{"formula": "(001) face of silicon (2×1 structure, rest of the surface covered with H)", "case": "band of the Si-Cl stretch of Cl bonded to Si (2 modes per cell) at the reacting site after the step SiH2Cl2(g) → SiH2Cl* + Cl* (at the two atoms of one dimer (bare Si and bare Si)), supercell cross-section 2.4 nm²", "xc": "r²SCAN+rVV10", "remark": "the product may have lower forms", "lowest harmonic normal-mode frequency within the band [cm-1]": 526, "max. harmonic freq. in the band [cm-1]": 542}
{"formula": "α-cristobalite SiO2(101) surface with 4.9 single silanol groups per nm²", "case": "band of the O-C stretch of CH3 bonded to O (the higher in wavenumber of 2 such; 2 modes per cell) at the reacting site after the step Hf-O-H* + Ti(OMe)4 → Hf-O-Ti(OMe)3* + MeOH (earlier: HfCl4 binds at O-H and loses Cl as HCl, then H2O replaces the grafted group's Cl with OH, releasing HCl (three times)), supercell cross-section 1.6 nm²", "xc": "r²SCAN+rVV10", "remark": "such values missed their lab check in r2SCAN+rVV10; the product may have lower forms", "lowest harmonic normal-mode frequency within the band [cm-1]": 1146, "max. harmonic freq. in the band [cm-1]": 1180, "harmonic infrared absorption frequency for surface-normal polarisation [cm-1]": 1147, "harmonic vibrational wavenumber for polarisation in the surface plane [cm-1]": 1166}
{"formula": "bare aluminum (111) substrate", "case": "band of the skeletal bend at C bonded to O and Ru (mixed with the skeletal bend at Ru bonded to three Al and six C; symmetric Ru-C stretch of C bonded to O and Ru; the 2nd highest in wavenumber of 3 such; 2 modes per cell) at the reacting site after the step Ru(dmbd)(CO)3 → Ru(dmbd)(CO)2* + CO* (dmbd = 2,3-dimethylbutadiene), supercell cross-section 1.1 nm²", "xc": "r²SCAN+rVV10", "remark": "such values missed their lab check in r2SCAN+rVV10; the product may have lower forms", "lowest harmonic normal-mode frequency within the band [cm-1]": 443, "max. harmonic freq. in the band [cm-1]": 469}
{"formula": "hydroxylated monoclinic HfO2(001), with 7.6 bridging OH per nm²", "case": "band of the bend of OH bonded to two Hf (the 3rd highest in wavenumber of 4 such; 4 modes per cell) at the reacting site after the step O-H* + HfCl4 → O-HfCl3* + HCl, 1.1 nm² cell", "xc": "r²SCAN+rVV10", "remark": "such values missed their lab check in r2SCAN+rVV10; the product may have lower forms", "lowest harmonic normal-mode frequency within the band [cm-1]": 747, "max. harmonic freq. in the band [cm-1]": 779, "harmonic infrared absorption frequency for surface-normal polarisation [cm-1]": 747, "harmonic vibrational wavenumber for polarisation in the surface plane [cm-1]": 753}